Computed values

C on O's site in α-Al2O3 in R-3c (charge +3, spin 1/2, about C1 symmetry, nucleus: Al with 5 O at 1.76 to 2.07 Å and 1 C at 2.16 Å, 2.16 Å from the atom with the most spin) was studied in HSE06 hybrid DFT (remark: the sign means little, as η is near 1), where its ²⁷Al CQ equals 5.61 MHz and its EFG asymmetry parameter η equals 0.90.

A vacancy of Al in wurtzite AlN in P63mc (charge -2, spin 1/2, about Cs symmetry, nucleus: Al with 4 N at 1.88 to 1.90 Å, 4.62 Å from the atom with the most spin, mean of 2 alike) was studied in HSE06 hybrid DFT (remark: the sign means little, as η is near 1), where its ²⁷Al CQ equals 2.02 MHz and its EFG asymmetry parameter η equals 0.98.